Simulation summary

## OH on p(2×2)-O/Pt(111), 0.25 ML O in fcc hollows, coverage 0.94 per nm², intact
rev-vdW-DF2 results
remark: not checked against measurements
electronic adsorption energy ΔE_ads, exothermic negative: -2.35 eV

## Ir(Me-amd)(CO)2 adsorbed on Ir(111) precovered with 7.4 Si per nm², 1.61 nm² cell, Me-amd: N,N'-dimethylacetamidinate
optB88-vdW//rev-vdW-DF2 results
remark: the same calculation in rev-vdW-DF2 missed its lab check on clean surfaces; the surface itself rearranges
adsorbate binding energy (negative = attractive): -3.10 eV

## SiMe2(NMe2)2 adsorbed on a free monolayer of WS2, coverage 0.72 per nm², intact
r²SCAN+rVV10 results
remark: not checked against measurements
electronic adsorption energy ΔE_ads, exothermic negative: -0.53 eV

## Co(acac)2 adsorbed on Si-terminated CoSi2(111) precovered with 4.0 CH3 per nm², 1.49 nm² cell, acac: acetylacetonate
optB88-vdW//rev-vdW-DF2 results
remark: the same calculation in rev-vdW-DF2 missed its lab check on clean surfaces; the surface itself rearranges
adsorbate binding energy (negative = attractive): -1.52 eV